DFT results

1. an adatom of P on free-standing monolayer 2H-WS2: r2SCAN+rVV10 (remark: the same atoms are lower as another defect; not checked against measurements) binding energy of the free neutral atom to the sheet (positive if bound) 0.57 eV